First-principles data

| crystal | space group | system | method | B0 [GPa] |
|---|---|---|---|---|
| trigonal HfAlNbN3 | P-3m1, no. 164 | P-3m1-ordered, unlike-pair fraction 33% | PET-OMAD-S (machine-learned potential) | 263 |
| tetragonal OsAl2B2 | P4/mbm, no. 127 | fixed FeAl2B2 cell | r²SCAN | 342 |
| cubic LiMgCoPb | F-43m, no. 216 | fixed LiMgPtPb cell | GGA-PBEsol | 36 |
| trigonal RhNiAl | P3m1, no. 156 | - | GGA-PBEsol | 180 |
| orthorhombic ordered LaAgAl0.5In0.5Ga2 | Pmm2, no. 25 | - | HSE06 | 75 |
| Mg7MnO8 | P4/mmm | - | rigid-ion Morse (force field) | 162 |
| tetragonal TiRhCoGa | I-4m2, no. 119 | - | PET-OMat-S (machine-learned potential) | 183 |
| rhombohedral Cd6Co | R-3, no. 148 | - | SevenNet-l3i5 (machine-learned potential) | 62 |